{"compound": "K2NiF4-type Sr2VO4", "method": "LDA", "net spin moment [μB per atom]": 0.11}